DFT results

[r²SCAN+rVV10] YScCF2 (R-3m): E_f = -2.66 eV atom⁻¹